DFT results

According to r²SCAN+rVV10, the reaction O-H* + Mo(NMe2)4 → O-Mo(NMe2)3* + HNMe2 (Mo(NMe2)4 = tetrakis(dimethylamido)molybdenum) on amorphous TiO₂ film surface with an areal OH density of 4.1/nm² (lateral cell area: 1.46 nm²) (remark: one patch of a glass that a learned potential made) has a d_TS(H–N) of the bond formed in the reaction of 1.49 angstrom, a d_TS(Mo–O) of the bond formed in the reaction of 2.29 angstrom, an O–H separation at the saddle point for the bond that breaks of 1.07 angstrom, a Mo–N separation at the saddle point for the bond that breaks of 2.12 angstrom, a lower bound on ν_imag of the transition state of 327 cm^-1 and a ZPE(TS) − ZPE(separated reactants) of 0.14 eV.